* Ti₂AlC (P6₃/mmc), diffusion of interstitial gold: RPBE on r²SCAN geometries (remark: not checked against measurements) migration barrier within the (001) plane 0.25 eV, upper bound on the 3D migration barrier 8.21 eV, formation energy of the highest transition state for Au migration, referenced to bulk Au 0.50 eV
* tungsten mononitride (Pm-3m), osmium on the tungsten site (Os_W): RPBE on r²SCAN geometries (remark: not checked against measurements) dissolution energy of Os with elemental bulk Os and W as reference states 1.69 eV
* additional C atom in a-Ti₄₇N₃₃O₂₀, in one cell, at the highest saddle of the easiest endless path, with nearby atoms N 1.83, Ti 1.95, Ti 1.96, Ti 2.11, Ti 2.13 Å away, without zero-point energy: DFT-r2SCAN (remark: not checked against measurements; a site's energy may be too low, if the glass itself settled; a most stable site has a host atom moved to another place, and a lower one may have been missed; an unconverged hop may be higher; the chain of hops may not join up in DFT; for H in metallic glasses such barriers are mostly above the measured ones; a learned potential made the glass) diffusion activation energy 4.52 eV
* Cu₆Sn₅ (C2/c), η′-phase structure, axes b < c < a, β = 98°, in shear on (100) along [010], other stresses relaxed: DFT-PBEsol Cauchy shear stress at 19.7% shear strain 6.19 GPa, Cauchy shear stress at 21% shear strain 6.16 GPa, Cauchy shear stress at 22.8% shear strain 6.00 GPa, Cauchy shear stress at 24.5% shear strain 5.04 GPa
* Fe (Im-3m), in shear on (123) along [11-1], other stresses relaxed: RPBE (remark: functionals differ widely for this metal) Cauchy shear stress at 19.2% shear strain 8.49 GPa, Cauchy shear stress at 20.1% shear strain 8.41 GPa, Cauchy shear stress at 21% shear strain 8.03 GPa
* cubic boron monoarsenide, beryllium–silicon defect pair (Be_B–Si_B), in its lowest form at each charge: DD-r²SCAN (remark: not checked against measurements) minimum principal component of the elastic dipole tensor for q = 0 (positive = expansive) 16.2 eV, intermediate principal elastic dipole component, charge 0 (sign convention: positive = expansive) 17.6 eV, maximum eigenvalue of the elastic dipole tensor Pij for q = 0 (positive = expansive) 17.8 eV
* non-crystalline In–Ga–Zn oxide with [In]:[Ga]:[Zn] = 2:1:1, Zn atom (bonded to 4 O; 3.37 Å from the defect) at an O vacancy with one H 2.2 Å away (charge -1; as H on metal; the missing O was bonded to 1 In and 2 Ga; the metals nearest to the vacant site are Ga at 1.0 Å, Ga at 1.8 Å, In at 2.7 Å, In at 3.0 Å and Zn at 3.4 Å): DFT-r2SCAN (remark: not checked against measurements; a learned potential made the glass; metals trap two of the electrons, and in HSE06 such forms are almost never as stable as charge +1; without the cell's charged background, about 0.2 eV higher per unit of positive charge; with the core hole its sign may differ) Zn 1s binding energy shift in the initial-state approximation, relative to the Zn mean in the pristine film -0.14 eV, initial-state Zn 1s core-level shift (CLS) from the same atom's binding energy in the pristine structure -0.44 eV
* aluminium nitride, yttrium–hydrogen defect pair (Y_Al–Hᵢ), charge 0, spin 1/2, about Cs symmetry, nucleus: Al with 4 N at 1.88 to 1.89 Å, 3.9 Å from the atom with the most spin, mean of 2 alike: PBEsol on HSE06 geometries (remark: this charge is never the stable one) e²qQ/h of ²⁷Al 1.59 MHz, local spin population from Voronoi analysis 0.015 electrons
* non-crystalline Ga-Zn oxide of metal composition Ga:Zn = 2:1, Ga atom (bonded to 4 O; to 5 O without the defect; 2.47 Å from the defect) at an O vacancy holding one H (charge +1; as H on metal; the missing O was bonded to 2 Ga and 1 Zn; nearest metals Zn at 1.9 Å, Ga at 2.0 Å, Ga at 2.5 Å, Ga at 3.1 Å and Ga at 3.2 Å): DFT-r2SCAN (remark: not checked against measurements; a learned potential made the glass; without the cell's charged background, about 0.2 eV higher per unit of positive charge; with the core hole its sign may differ) Ga 1s binding energy shift in the initial-state approximation, relative to the Ga mean in the pristine film 0.65 eV, initial-state Ga 1s core-level shift (CLS) from the same atom's binding energy in the pristine structure 0.39 eV
* CH₃CH₂I* → C₂H₅* + I* on Rh(111) already carrying 3.0 × 10¹⁴ PF₃/cm², 1.01 nm² cell: optB88-vdW//rev-vdW-DF2 (remark: the same calculation in rev-vdW-DF2 missed its lab check on clean surfaces' barriers) activation barrier relative to the adsorbed reactant 0.61 eV, reverse barrier height, Eb,rev, from products at infinite separation on the surface 1.79 eV, transition-state destabilisation relative to the clean surface, both energies referenced to the gas (positive = less stable) 0.06 eV
* WCl6 adsorbed on Si-terminated tetragonal WSi2(112) precovered with 14.5 Si per nm², 1.24 nm² cell: optB88-vdW//rev-vdW-DF2 (remark: the same calculation in rev-vdW-DF2 missed its lab check on clean surfaces; the layer rearranges into a lower form than its reference; an adsorbed state may be short-lived; the search may have missed a lower arrangement of the layer) adsorption energy E_ads (negative = bound) -2.39 eV, shift in adsorption energy vs. the clean surface (positive if weaker) 0.02 eV
* OH-terminated α-cristobalite SiO₂(101) with 4.9 single Si-OH groups per nm², band of the B-O stretch of O bonded to B and Hf (mixed with the B-O stretch of O bonded to B and Si; one mode per cell) at the reacting site after the step B-O-H* + Hf(NMe2)4 → B-O-Hf(NMe2)3* + HNMe2 (earlier: BCl3 binds at O-H and loses Cl as HCl, then H2O replaces the grafted group's Cl with OH, releasing HCl (twice)), 1.6 nm² cell: rev-vdW-DF2 (remark: the product may have lower forms) average length of the stretching bonds 1.356 angstrom
* (-111) surface of β-ZrF₄, reaction Zr(Me2amd)2* + 2 F* → Zr vacancy + ZrF2(Me2amd)2(g) (Me2amd = N,N'-dimethylacetamidinate) at a top Zr atom (originally bonded to 6 F), 1.80 nm² cell: HSE06-D3(BJ)//r²SCAN+rVV10 (remark: not checked against measurements) energy required for desorption of the etch product 2.43 eV
* SnSSe/SnSe₂ heterobilayer (SnSSe on top, ordered Se-Sn-S from the bottom) under interlayer sliding from AbC AcB to AbC BaC stacking, sites lettered from the bottom, anions in capitals, strained to a common lattice: optB86b-vdW (remark: not checked against measurements) a 3.789 angstrom, change in the electrostatic potential jump, upper minus lower vacuum -41.2 mV, switchable 2D polarization (half the absolute change in out-of-plane dipole moment per unit area) 0.182 pC/m
* orthorhombic (Pca2_1) HfO₂(001) ferroelectric capacitor with Mo(110) electrodes at zero bias, 8 cation planes thick, bcc Mo strained to fit the film, abrupt single-domain model, polarization counted from cubic fluorite, with 1/2 O added for each outermost cation at its top interface, polarized away from the top interface, planes counted from the interface that the polarization points away from: r²SCAN+rVV10 (remark: not checked against measurements) local density of states at the Fermi energy in cation plane 7 0.0074 per eV per cation, local density of states at the Fermi energy in cation plane 8 0.18 per eV per cation
* cuprite dicopper oxide, sodium–zinc defect pair (Na_Cu–Zn_Cu), in its lowest form at each charge: DD-r²SCAN (remark: not checked against measurements) relaxation volume of the defect with charge +1, electron chemical potential at the VBM 9.9 Å^3, Ω_rel for q = +1 with EF at the conduction-band minimum 13.2 Å^3, biaxial strain coefficient of the defect formation energy ((001) plane, tensile positive), lowest value over all orientations, charge state +1, Fermi energy at the valence-band edge -20 meV/%, upper bound over defect orientations of the formation energy change per unit tensile biaxial strain in the (001) plane, charge +1, Fermi level at VBM -19 meV/%, dE_f/dε for uniaxial stress ∥ [110] (ε > 0 in tension, q = +1, EF = E_VBM, min. over orientations) -22 meV/%, formation energy change per unit tensile strain under [110] uniaxial stress, highest value over orientations, q = +1, EF at the valence band maximum 11 meV/%